Crystal & Symmetry & Functional & E_f [eV atom⁻¹] \\
\hline
CaRhP & Pnma & r2SCAN & -1.1 \\